{"compound": "CrRh2Si", "space_group": "I4/mmm, no. 139", "method": "r2SCAN meta-GGA", "compression modulus [GPa]": 232}
{"compound": "V4Mn3NaO12", "space_group": "C2/m, no. 12", "method": "r2SCAN+U", "3d-projected local density of states at the Fermi level per eV per manganese atom": 0.027, "3d-projected local density of states at the Fermi level per eV per vanadium atom": 0.35, "2p-projected local density of states at the Fermi level per eV per oxygen atom": 0.043}
{"compound": "Au2LaSb", "space_group": "Pmmn, no. 59", "method": "r2SCAN meta-GGA", "mean Bader charge on lanthanum atoms [e]": 1.65, "mean Bader charge on gold atoms [e]": -0.80, "mean Bader charge on antimony atoms [e]": -0.04}
{"compound": "AuPdGe2", "space_group": "P-3m1, no. 164", "method": "r2SCAN meta-GGA", "average Bader volume of Pd [Å3]": 17.7, "average Bader volume of Au [Å3]": 21.4, "average Bader volume of Ge [Å3]": 16.5}
{"compound": "FrMnHP3O10", "space_group": "C2", "method": "r2SCAN+U", "atomic volume [Å3/atom]": 14.8}
{"compound": "CrInBr3", "space_group": "P21/c, no. 14", "method": "r2SCAN+U+rVV10", "average Bader volume of In [Å3]": 28.9, "average Bader volume of Cr [Å3]": 12.8, "average Bader volume of Br [Å3]": 33.2}
{"compound": "Ti3Co4Ge4", "space_group": "Immm", "method": "r2SCAN meta-GGA", "total magnetic moment per atom [μ_B/atom]": 0.00}
{"compound": "Ba4GeSiS8", "space_group": "Pmc21", "method": "r2SCAN+rVV10", "calculated band gap [eV]": 2.93}
{"compound": "IrNi2", "space_group": "Immm, no. 71", "method": "r2SCAN meta-GGA", "mean Bader charge on nickel atoms [e]": 0.22, "mean Bader charge on iridium atoms [e]": -0.43}
{"compound": "PbHgCa2", "space_group": "Fm-3m, no. 225", "method": "HSE06 hybrid DFT", "calculated band gap [eV]": 0.00}
{"compound": "Ga3Cr2Ti4C3", "space_group": "C2/c, no. 15", "method": "r2SCAN meta-GGA", "bare plasma frequency ω_pl [eV]": 1.73, "v_F,rms [×10⁵ m/s]": 1.98, "resistivity–mean free path product (ρλ) [×10⁻¹⁶ Ω m²]": 35.4, "minimum plasma frequency [eV]": 1.23, "ω_p,max [eV]": 1.97, "ρλ along the most favorable axis [×10⁻¹⁶ Ω m²]": 28.8}
{"compound": "CaLa3Co", "space_group": "C2/m", "method": "r2SCAN meta-GGA", "atomic volume [Å3/atom]": 35.5}
{"compound": "AlV2Ti2", "space_group": "I4/mmm, no. 139", "method": "r2SCAN meta-GGA", "Im ε_inter at ħω = 0.5 eV": 43, "Im ε_inter at ħω = 0.75 eV": 35, "Im ε_inter at ħω = 1 eV": 33, "Im ε_inter at ħω = 1.25 eV": 32, "Im ε_inter at ħω = 1.5 eV": 31, "Im ε_inter at ħω = 2 eV": 28}
{"compound": "ScWIr6", "space_group": "P4/mmm", "method": "r2SCAN meta-GGA", "Im ε_inter at ħω = 3 eV": 29, "Im ε_inter at ħω = 5 eV": 12}
{"compound": "Nb2SnAgS4", "space_group": "P-3m1, no. 164", "method": "r2SCAN meta-GGA", "atomic volume [Å3/atom]": 20.1}
{"compound": "Hf6RuTe2", "space_group": "P-62m", "method": "r2SCAN meta-GGA", "Hf 5d electron count per atom (filled states)": 3.2, "normalized first moment of the occupied Hf 5d projected density of states about E_F [eV]": -2.27, "Ru 4d electron count per atom (filled states)": 7.3, "normalized first moment of the occupied Ru 4d projected density of states about E_F [eV]": -2.86, "Te 5s electron count per atom (filled states)": 1.6, "normalized first moment of the occupied Te 5s projected density of states about E_F [eV]": -13.55}